Simulation summary

InGaZnO4 (R3m) with Hf on 25% of the Zn sites (3.1×10²¹ cm⁻³), crystal with Ga and Zn in separate layers, periodic array of neutral dopants, at the undoped r2SCAN lattice, no spin-orbit coupling
functional: LAK on r2SCAN geometries
remark: the same calculation in HSE06 missed its lab check
computed change in the band gap (undoped host with as many electrons in jellium): 0.035 eV
rise of the absorption edge (undoped host with as many electrons in jellium): 2.733 eV
optical effective mass (undoped host with as many electrons in jellium): 0.771 m_e
unscreened plasma energy (undoped host with as many electrons in jellium): 3.31 eV

2H-MoS2 (P63/mmc) with V on 4.17% of the Mo sites (7.7×10²⁰ cm⁻³), bulk layered crystal, periodic array of neutral dopants, at the undoped r2SCAN+rVV10 lattice, no spin-orbit coupling
functional: LAK on r2SCAN+rVV10 geometries
remark: the same calculation in HSE06 missed its lab check
computed change in the band gap (undoped host with as many holes in jellium): 0.005 eV
optical effective mass (undoped host with as many holes in jellium): 0.855 m_e
unscreened plasma energy (undoped host with as many holes in jellium): 1.11 eV

SnO2 (P42/mnm) with Br on 3.12% of the O sites (1.7×10²¹ cm⁻³), periodic array of neutral dopants, at the undoped r2SCAN lattice, site symmetry m, no spin-orbit coupling
functional: TASK on r2SCAN geometries
remark: the same calculation in HSE06 missed its lab check; another form is close in energy, and other methods may prefer it
computed change in the band gap (undoped host with as many electrons in jellium): -0.030 eV
rise of the absorption edge (undoped host with as many electrons in jellium): 1.717 eV
optical effective mass (undoped host with as many electrons in jellium): 0.456 m_e
unscreened plasma energy (undoped host with as many electrons in jellium): 2.28 eV

InP (F-43m) with a substitutional beryllium concentration of 1.2×10²¹ cm⁻³ (6.25% of the indium sublattice), neutral dopants in a periodic supercell, lattice constants fixed at the undoped r2SCAN+rVV10 values, without SOC
functional: TASK on r2SCAN geometries
remark: the same calculation in HSE06 missed its lab check
computed change in the band gap (undoped host with as many holes in jellium): 0.029 eV
rise of the absorption edge (undoped host with as many holes in jellium): 0.529 eV
optical effective mass (undoped host with as many holes in jellium): 0.526 m_e
unscreened plasma energy (undoped host with as many holes in jellium): 1.79 eV

GaN:Si (P6₃mc) with [Si] = 9.2×10²⁰ cm⁻³ (2.08% of Ga sites), periodic dopants in charge state q = 0, undoped lattice parameters from r2SCAN, w/o SOC
functional: TASK on r2SCAN geometries
remark: the same calculation in HSE06 missed its lab check
computed change in the band gap (undoped host with as many electrons in jellium): -0.034 eV
rise of the absorption edge (undoped host with as many electrons in jellium): 1.285 eV
optical effective mass (undoped host with as many electrons in jellium): 0.405 m_e
unscreened plasma energy (undoped host with as many electrons in jellium): 1.76 eV

antimony-doped Si₃Ge (P-4m2) containing 2.5×10²⁰ cm⁻³ of substitutional Sb_Ge (2.08% of that sublattice), non-SOC calculation, ordered alloy host at its undoped r2SCAN lattice constants, periodic neutral impurity array
functional: r²SCAN
remark: the same calculation in HSE06 missed its lab check
computed change in the band gap (undoped host with as many electrons in jellium): 0.000 eV

Si₃Ge (P-4m2) containing 1.5×10²¹ Sb atoms/cm³ in place of 4.17% of the Si atoms, ordered alloy, periodic array of neutral dopants, site beside 2 Si and 2 Ge, at the undoped r2SCAN lattice, site symmetry mm2, no spin-orbit coupling
functional: LAK on r2SCAN geometries
remark: the same calculation in HSE06 missed its lab check; another form is close in energy, and other methods may prefer it
computed change in the band gap (undoped host with as many electrons in jellium): 0.001 eV

B-doped SiGe (F-43m, 3.7×10²⁰ cm⁻³, 1.56% of Si sites substituted), non-SOC calculation, ordered alloy host at its undoped r2SCAN lattice constants, periodic neutral impurity array
functional: r²SCAN
remark: the same calculation in HSE06 missed its lab check
computed change in the band gap (undoped host with as many holes in jellium): 0.008 eV
optical effective mass (undoped host with as many holes in jellium): 0.299 m_e
unscreened plasma energy (undoped host with as many holes in jellium): 1.30 eV

Si-doped GaAs (F-43m, 8.1×10²⁰ cm⁻³, 3.7% of Ga sites substituted), periodic dopants in charge state q = 0, undoped lattice parameters from r2SCAN, w/o SOC
functional: HSE06 on r2SCAN geometries
remark: this method missed its lab check
computed change in the band gap (undoped host with as many electrons in jellium): -0.040 eV

R3m InGaZnO₄ with 25% of the Zn atoms replaced by Ta (3.1×10²¹ cm⁻³), host crystal with unmixed Ga and Zn layers at its undoped r2SCAN lattice constants, regularly spaced neutral dopants on sites with mirror symmetry only, without spin-orbit effects
functional: LAK on r2SCAN geometries
remark: the same calculation in HSE06 missed its lab check; another form is close in energy, and other methods may prefer it
computed change in the band gap (undoped host with as many electrons in jellium): 0.035 eV
rise of the absorption edge (undoped host with as many electrons in jellium): 2.733 eV
optical effective mass (undoped host with as many electrons in jellium): 0.771 m_e
unscreened plasma energy (undoped host with as many electrons in jellium): 3.31 eV

Ga-doped SiGe (F-43m, 3.7×10²⁰ cm⁻³, 1.56% of Ge sites substituted), non-SOC calculation, ordered alloy host at its undoped r2SCAN lattice constants, periodic neutral impurity array
functional: TASK on r2SCAN geometries
remark: the same calculation in HSE06 missed its lab check
computed change in the band gap (undoped host with as many holes in jellium): 0.009 eV
optical effective mass (undoped host with as many holes in jellium): 0.273 m_e
unscreened plasma energy (undoped host with as many holes in jellium): 1.36 eV

antimony-doped Si₃Ge (P-4m2) containing 3.8×10²⁰ cm⁻³ of substitutional Sb_Ge (3.12% of that sublattice), non-SOC calculation, ordered alloy host at its undoped r2SCAN lattice constants, periodic neutral impurity array
functional: r²SCAN
remark: the same calculation in HSE06 missed its lab check
computed change in the band gap (undoped host with as many electrons in jellium): 0.000 eV

InGaZnO4 (R3m) with H on 2.78% of the O sites (1.4×10²¹ cm⁻³), crystal with Ga and Zn in separate layers, periodic array of neutral dopants, site beside 1 Ga and 3 Zn, at the undoped r2SCAN lattice, site symmetry m, no spin-orbit coupling
functional: TASK on r2SCAN geometries
remark: the same calculation in HSE06 missed its lab check
computed change in the band gap (undoped host with as many electrons in jellium): -0.034 eV
rise of the absorption edge (undoped host with as many electrons in jellium): 1.243 eV
optical effective mass (undoped host with as many electrons in jellium): 0.473 m_e
unscreened plasma energy (undoped host with as many electrons in jellium): 1.99 eV

2H-MoSe₂ (P63/mmc) substitutionally doped with tantalum to 3.2×10²⁰ cm⁻³ (2% of the molybdenum sites), layered bulk crystal, periodic neutral dopants, pristine r2SCAN+rVV10 cell, no SOC
functional: TASK on r2SCAN+rVV10 geometries
remark: the same calculation in HSE06 missed its lab check
computed change in the band gap (undoped host with as many holes in jellium): 0.003 eV
optical effective mass (undoped host with as many holes in jellium): 0.911 m_e
unscreened plasma energy (undoped host with as many holes in jellium): 0.699 eV

GaAs (F-43m) with C on 3.7% of the As sites (8.1×10²⁰ cm⁻³), periodic array of neutral dopants, at the undoped r2SCAN lattice, no spin-orbit coupling
functional: HSE06 on r2SCAN geometries
remark: this method missed its lab check
computed change in the band gap (undoped host with as many holes in jellium): -0.024 eV
rise of the absorption edge (undoped host with as many holes in jellium): 0.465 eV
optical effective mass (undoped host with as many holes in jellium): 0.404 m_e
unscreened plasma energy (undoped host with as many holes in jellium): 1.67 eV

4H-SiC:N (P63mc, [N] = 3.0×10²¹ cm⁻³, 6.25% of C sites), neutral dopants periodically arranged on quasi-cubic sites (4 Si neighbors, symmetry 3m), undoped lattice constants from r2SCAN, SOC omitted
functional: r²SCAN
remark: the same calculation in HSE06 missed its lab check; another form is close in energy, and other methods may prefer it
computed change in the band gap (undoped host with as many electrons in jellium): -0.027 eV
optical effective mass (undoped host with as many electrons in jellium): 0.508 m_e
unscreened plasma energy (undoped host with as many electrons in jellium): 2.87 eV